We ran r2SCAN + a Boltzmann size-effect model on Al5Mo (space group R-3c) ((11-20) top surface, current in that plane and perpendicular to [1-100], single crystal with fully diffuse surfaces) (remark: not checked against measurements; its bulk resistivity comes from a calculation that missed its lab check) and found that its square-wire resistivity at 295 K (5 nm wide) is 61.6 μΩ cm, its square-wire resistivity at 295 K (10 nm wide) is 40.9 μΩ cm and its square-wire resistivity at 295 K (20 nm wide) is 29.8 μΩ cm.

When ReBe$_{2}$ (space group #194) (orientation-averaged, single crystal, diffuse surface scattering (p = 0)) is calculated with r2SCAN + spin-orbit coupling + a Boltzmann size-effect model (remark: not checked against measurements; its bulk resistivity comes from a calculation that missed its lab check), the square-wire resistivity at 295 K (5 nm wide) is 37.6 μΩ cm, the square-wire resistivity at 295 K (10 nm wide) is 27.0 μΩ cm, the square-wire resistivity at 295 K (20 nm wide) is 21.8 μΩ cm and the square-wire resistivity at 295 K (50 nm wide) is 18.9 μΩ cm.

When hexagonal close-packed zinc metal (J ∥ [$\bar{1}$2$\bar{1}$0] on (10$\bar{1}$0), single crystal, Fuchs-Sondheimer-type diffuse surfaces with p = 0) is calculated with r2SCAN + a Boltzmann size-effect model (remark: not checked against measurements), the square-wire resistivity at 295 K (5 nm wide) is 20.0 μΩ cm, the square-wire resistivity at 295 K (10 nm wide) is 13.8 μΩ cm and the square-wire resistivity at 295 K (20 nm wide) is 10.5 μΩ cm.

We ran PBEsol + a Boltzmann size-effect model on A15 Mo$_{3}$Sn (orientation-averaged, single crystal, diffuse surface scattering (p = 0)) (remark: not checked against measurements; its bulk resistivity comes from a calculation that missed its lab check) and found that its square-wire resistivity at 295 K (5 nm wide) is 35.7 μΩ cm, its square-wire resistivity at 295 K (10 nm wide) is 26.0 μΩ cm, its square-wire resistivity at 295 K (20 nm wide) is 21.3 μΩ cm and its square-wire resistivity at 295 K (50 nm wide) is 18.7 μΩ cm.

We ran r2SCAN + a Boltzmann size-effect model on Ti2InC (space group P63/mmc) ((10-11) top surface, current along [-12-10], single crystal with fully diffuse surfaces) (remark: not checked against measurements; its bulk resistivity comes from a calculation that missed its lab check) and found that its square-wire resistivity at 295 K (5 nm wide) is 34.1 μΩ cm, its square-wire resistivity at 295 K (10 nm wide) is 21.2 μΩ cm and its square-wire resistivity at 295 K (20 nm wide) is 14.6 μΩ cm.

We ran r2SCAN + a Boltzmann size-effect model on D0a Cu$_{3}$Al (top surface (110), transport along [001], monocrystalline, completely diffuse boundary scattering, cell chosen with a < b) (remark: not checked against measurements; its bulk resistivity comes from a calculation that missed its lab check) and found that its square-wire resistivity at 295 K (5 nm wide) is 21.5 μΩ cm, its square-wire resistivity at 295 K (10 nm wide) is 13.6 μΩ cm and its square-wire resistivity at 295 K (20 nm wide) is 9.42 μΩ cm.

We ran r2SCAN + a Boltzmann size-effect model on Cu3Ti-type Cu$_{3}$Sn ((110)-oriented top face, current lying in the (110) plane and normal to [001], single-crystalline, specularity p = 0, a axis shorter than b) (remark: not checked against measurements; its bulk resistivity comes from a calculation that missed its lab check) and found that its square-wire resistivity at 295 K (5 nm wide) is 24.6 μΩ cm, its square-wire resistivity at 295 K (10 nm wide) is 15.3 μΩ cm and its square-wire resistivity at 295 K (20 nm wide) is 10.5 μΩ cm.

When Pd$_{5}$ZnP (space group #123) (J ⟂ [1$\bar{1}$0] within the (111) surface plane, single crystal, Fuchs-Sondheimer-type diffuse surfaces with p = 0) is calculated with r2SCAN + a Boltzmann size-effect model (remark: not checked against measurements; its bulk resistivity comes from a calculation that missed its lab check), the square-wire resistivity at 295 K (5 nm wide) is 34.5 μΩ cm, the square-wire resistivity at 295 K (10 nm wide) is 22.7 μΩ cm and the square-wire resistivity at 295 K (20 nm wide) is 16.7 μΩ cm.

When C14 Laves phase LuOs$_{2}$ (J ⟂ [0001] within the (11$\bar{2}$0) surface plane, single crystal, Fuchs-Sondheimer-type diffuse surfaces with p = 0) is calculated with r2SCAN + a Boltzmann size-effect model (remark: not checked against measurements; its bulk resistivity comes from a calculation that missed its lab check; the mean free path is too short for Boltzmann transport to be reliable), the square-wire resistivity at 295 K (5 nm wide) is 147 μΩ cm, the square-wire resistivity at 295 K (10 nm wide) is 131 μΩ cm and the square-wire resistivity at 295 K (20 nm wide) is 124 μΩ cm.

When Al2NiSc (space group Cmcm) (averaged over orientations, single crystal with fully diffuse surfaces) is calculated with PBEsol + a Boltzmann size-effect model (remark: not checked against measurements; its bulk resistivity comes from a calculation that missed its lab check), the square-wire resistivity at 295 K (5 nm wide) is 57.3 μΩ cm, the square-wire resistivity at 295 K (10 nm wide) is 38.6 μΩ cm, the square-wire resistivity at 295 K (20 nm wide) is 29.2 μΩ cm and the square-wire resistivity at 295 K (50 nm wide) is 23.8 μΩ cm.

We ran r2SCAN + a Boltzmann size-effect model on YNi$_{2}$Ge$_{2}$ (space group #139) (J ⟂ [010] within the (100) surface plane, single crystal, Fuchs-Sondheimer-type diffuse surfaces with p = 0) (remark: not checked against measurements; its bulk resistivity comes from a calculation that missed its lab check) and found that its square-wire resistivity at 295 K (5 nm wide) is 27.5 μΩ cm, its square-wire resistivity at 295 K (10 nm wide) is 21.5 μΩ cm and its square-wire resistivity at 295 K (20 nm wide) is 18.3 μΩ cm.

We ran r2SCAN + a Boltzmann size-effect model on LuNi$_{2}$Ge$_{2}$ (space group #139) (J ⟂ [100] within the (001) surface plane, single crystal, Fuchs-Sondheimer-type diffuse surfaces with p = 0) (remark: not checked against measurements; its bulk resistivity comes from a calculation that missed its lab check) and found that its square-wire resistivity at 295 K (5 nm wide) is 59.0 μΩ cm, its square-wire resistivity at 295 K (10 nm wide) is 44.6 μΩ cm and its square-wire resistivity at 295 K (20 nm wide) is 37.3 μΩ cm.

We ran PBEsol + a Boltzmann size-effect model on ScNi$_{2}$Si$_{2}$ (space group #139) (orientation-averaged, single crystal, diffuse surface scattering (p = 0)) (remark: not checked against measurements; its bulk resistivity comes from a calculation that missed its lab check) and found that its square-wire resistivity at 295 K (5 nm wide) is 36.1 μΩ cm, its square-wire resistivity at 295 K (10 nm wide) is 26.2 μΩ cm, its square-wire resistivity at 295 K (20 nm wide) is 21.2 μΩ cm and its square-wire resistivity at 295 K (50 nm wide) is 18.4 μΩ cm.

We ran r2SCAN + a Boltzmann size-effect model on C40 NbSi2 (space group P6222) ((11-20) top surface, current along [0001], single crystal with fully diffuse surfaces) (remark: not checked against measurements; its bulk resistivity comes from a calculation that missed its lab check) and found that its square-wire resistivity at 295 K (5 nm wide) is 41.6 μΩ cm, its square-wire resistivity at 295 K (10 nm wide) is 30.7 μΩ cm and its square-wire resistivity at 295 K (20 nm wide) is 25.7 μΩ cm.

We ran r2SCAN + spin-orbit coupling + a Boltzmann size-effect model on SrAg$_{2}$Si$_{2}$ (space group #139) (orientation-averaged, single crystal, diffuse surface scattering (p = 0)) (remark: not checked against measurements; its bulk resistivity comes from a calculation that missed its lab check) and found that its square-wire resistivity at 295 K (5 nm wide) is 41.1 μΩ cm, its square-wire resistivity at 295 K (10 nm wide) is 25.7 μΩ cm, its square-wire resistivity at 295 K (20 nm wide) is 17.8 μΩ cm and its square-wire resistivity at 295 K (50 nm wide) is 13.2 μΩ cm.

We ran r2SCAN + a Boltzmann size-effect model on L10 TiGa (space group #123) (J ∥ [010] on (100), single crystal, Fuchs-Sondheimer-type diffuse surfaces with p = 0) (remark: not checked against measurements; its bulk resistivity comes from a calculation that missed its lab check) and found that its square-wire resistivity at 295 K (5 nm wide) is 21.4 μΩ cm, its square-wire resistivity at 295 K (10 nm wide) is 16.7 μΩ cm and its square-wire resistivity at 295 K (20 nm wide) is 14.3 μΩ cm.

When ZrSi2 (space group Cmcm) (averaged over orientations, single crystal with fully diffuse surfaces) is calculated with r2SCAN + spin-orbit coupling + a Boltzmann size-effect model (remark: not checked against measurements; its bulk resistivity comes from a calculation that missed its lab check), the square-wire resistivity at 295 K (5 nm wide) is 76.7 μΩ cm, the square-wire resistivity at 295 K (10 nm wide) is 48.4 μΩ cm, the square-wire resistivity at 295 K (20 nm wide) is 33.9 μΩ cm and the square-wire resistivity at 295 K (50 nm wide) is 25.3 μΩ cm.

When AuCu3-type YIn$_{3}$ (J ⟂ [100] within the (001) surface plane, single crystal, Fuchs-Sondheimer-type diffuse surfaces with p = 0) is calculated with r2SCAN + a Boltzmann size-effect model (remark: not checked against measurements; its bulk resistivity comes from a calculation that missed its lab check), the square-wire resistivity at 295 K (5 nm wide) is 37.1 μΩ cm, the square-wire resistivity at 295 K (10 nm wide) is 25.2 μΩ cm and the square-wire resistivity at 295 K (20 nm wide) is 19.0 μΩ cm.

When Ta3AlC2 (space group P63/mmc) ((11-20) top surface, current in that plane and perpendicular to [1-100], single crystal with fully diffuse surfaces) is calculated with r2SCAN + a Boltzmann size-effect model (remark: not checked against measurements; its bulk resistivity comes from a calculation that missed its lab check), the square-wire resistivity at 295 K (5 nm wide) is 218 μΩ cm, the square-wire resistivity at 295 K (10 nm wide) is 128 μΩ cm and the square-wire resistivity at 295 K (20 nm wide) is 81.5 μΩ cm.

When WAlB (space group Cmcm) (averaged over orientations, single crystal with fully diffuse surfaces) is calculated with r2SCAN + spin-orbit coupling + a Boltzmann size-effect model (remark: not checked against measurements; its bulk resistivity comes from a calculation that missed its lab check), the square-wire resistivity at 295 K (5 nm wide) is 113 μΩ cm, the square-wire resistivity at 295 K (10 nm wide) is 74.5 μΩ cm, the square-wire resistivity at 295 K (20 nm wide) is 54.7 μΩ cm and the square-wire resistivity at 295 K (50 nm wide) is 42.9 μΩ cm.

When ZrCo2Si2 (space group I4/mmm) (averaged over orientations, single crystal with fully diffuse surfaces) is calculated with PBEsol + a Boltzmann size-effect model (remark: not checked against measurements; its bulk resistivity comes from a calculation that missed its lab check), the square-wire resistivity at 295 K (5 nm wide) is 41.2 μΩ cm, the square-wire resistivity at 295 K (10 nm wide) is 27.4 μΩ cm, the square-wire resistivity at 295 K (20 nm wide) is 20.4 μΩ cm and the square-wire resistivity at 295 K (50 nm wide) is 16.2 μΩ cm.

We ran r2SCAN + a Boltzmann size-effect model on Pd$_{3}$In (space group #221) (orientation-averaged, single crystal, diffuse surface scattering (p = 0)) (remark: not checked against measurements; its bulk resistivity comes from a calculation that missed its lab check) and found that its square-wire resistivity at 295 K (5 nm wide) is 31.3 μΩ cm, its square-wire resistivity at 295 K (10 nm wide) is 20.9 μΩ cm, its square-wire resistivity at 295 K (20 nm wide) is 15.4 μΩ cm and its square-wire resistivity at 295 K (50 nm wide) is 12.0 μΩ cm.

We ran PBEsol + a Boltzmann size-effect model on Cu3Au-type TaIr$_{3}$ (orientation-averaged, single crystal, diffuse surface scattering (p = 0)) (remark: not checked against measurements; its bulk resistivity comes from a calculation that missed its lab check) and found that its square-wire resistivity at 295 K (5 nm wide) is 33.3 μΩ cm, its square-wire resistivity at 295 K (10 nm wide) is 20.8 μΩ cm, its square-wire resistivity at 295 K (20 nm wide) is 14.4 μΩ cm and its square-wire resistivity at 295 K (50 nm wide) is 10.4 μΩ cm.

We ran r2SCAN + a Boltzmann size-effect model on Ta3Be2 (space group P4/mbm) ((101) top surface, current in that plane and perpendicular to [010], single crystal with fully diffuse surfaces) (remark: not checked against measurements; its bulk resistivity comes from a calculation that missed its lab check; the phonons aren't converged) and found that its square-wire resistivity at 295 K (5 nm wide) is 58.5 μΩ cm, its square-wire resistivity at 295 K (10 nm wide) is 46.1 μΩ cm and its square-wire resistivity at 295 K (20 nm wide) is 40.2 μΩ cm.

We ran PBEsol + a Boltzmann size-effect model on γ-MoNi$_{3}$ (orientation-averaged, single crystal, fully diffuse surfaces, a < b) (remark: not checked against measurements; its bulk resistivity comes from a calculation that missed its lab check) and found that its square-wire resistivity at 295 K (5 nm wide) is 79.0 μΩ cm, its square-wire resistivity at 295 K (10 nm wide) is 57.0 μΩ cm, its square-wire resistivity at 295 K (20 nm wide) is 46.3 μΩ cm and its square-wire resistivity at 295 K (50 nm wide) is 40.2 μΩ cm.

When Al$_{3}$Ni (space group #62) (J ⟂ [10$\bar{1}$] within the (111) surface plane, single crystal, Fuchs-Sondheimer-type diffuse surfaces with p = 0) is calculated with r2SCAN + a Boltzmann size-effect model (remark: not checked against measurements; its bulk resistivity comes from a calculation that missed its lab check), the square-wire resistivity at 295 K (5 nm wide) is 35.9 μΩ cm, the square-wire resistivity at 295 K (10 nm wide) is 24.7 μΩ cm and the square-wire resistivity at 295 K (20 nm wide) is 18.7 μΩ cm.

We ran PBEsol + a Boltzmann size-effect model on B2 IrAl (space group Pm-3m) (averaged over orientations, single crystal with fully diffuse surfaces) (remark: not checked against measurements; its bulk resistivity comes from a calculation that missed its lab check) and found that its square-wire resistivity at 295 K (5 nm wide) is 50.8 μΩ cm, its square-wire resistivity at 295 K (10 nm wide) is 28.7 μΩ cm, its square-wire resistivity at 295 K (20 nm wide) is 17.1 μΩ cm and its square-wire resistivity at 295 K (50 nm wide) is 9.37 μΩ cm.

We ran r2SCAN + a Boltzmann size-effect model on CaCu5-type SrCu$_{5}$ (J ∥ [11$\bar{2}$0] on (0001), single crystal, Fuchs-Sondheimer-type diffuse surfaces with p = 0) (remark: not checked against measurements; its bulk resistivity comes from a calculation that missed its lab check) and found that its square-wire resistivity at 295 K (5 nm wide) is 35.8 μΩ cm, its square-wire resistivity at 295 K (10 nm wide) is 25.0 μΩ cm and its square-wire resistivity at 295 K (20 nm wide) is 19.3 μΩ cm.

When hexagonal magnesium diboride (orientation-averaged, single crystal, diffuse surface scattering (p = 0)) is calculated with r2SCAN + a Boltzmann size-effect model (remark: not checked against measurements; its bulk resistivity comes from a calculation that missed its lab check), the square-wire resistivity at 295 K (5 nm wide) is 25.4 μΩ cm, the square-wire resistivity at 295 K (10 nm wide) is 16.0 μΩ cm, the square-wire resistivity at 295 K (20 nm wide) is 11.1 μΩ cm and the square-wire resistivity at 295 K (50 nm wide) is 8.11 μΩ cm.

When SrAg$_{2}$Ge$_{2}$ (space group #139) (J ⟂ [010] within the (101) surface plane, single crystal, Fuchs-Sondheimer-type diffuse surfaces with p = 0) is calculated with r2SCAN + a Boltzmann size-effect model (remark: not checked against measurements; its bulk resistivity comes from a calculation that missed its lab check), the square-wire resistivity at 295 K (5 nm wide) is 32.4 μΩ cm, the square-wire resistivity at 295 K (10 nm wide) is 21.3 μΩ cm and the square-wire resistivity at 295 K (20 nm wide) is 15.6 μΩ cm.

When Pd$_{2}$B (space group #58) (J ∥ [100] on (011), single crystal, Fuchs-Sondheimer-type diffuse surfaces with p = 0) is calculated with r2SCAN + a Boltzmann size-effect model (remark: not checked against measurements; its bulk resistivity comes from a calculation that missed its lab check), the square-wire resistivity at 295 K (5 nm wide) is 38.8 μΩ cm, the square-wire resistivity at 295 K (10 nm wide) is 23.8 μΩ cm and the square-wire resistivity at 295 K (20 nm wide) is 16.4 μΩ cm.

When L12 Zr$_{3}$Al (orientation-averaged, single crystal, diffuse surface scattering (p = 0)) is calculated with r2SCAN + spin-orbit coupling + a Boltzmann size-effect model (remark: not checked against measurements; its bulk resistivity comes from a calculation that missed its lab check), the square-wire resistivity at 295 K (5 nm wide) is 63.9 μΩ cm, the square-wire resistivity at 295 K (10 nm wide) is 49.3 μΩ cm, the square-wire resistivity at 295 K (20 nm wide) is 42.3 μΩ cm and the square-wire resistivity at 295 K (50 nm wide) is 38.5 μΩ cm.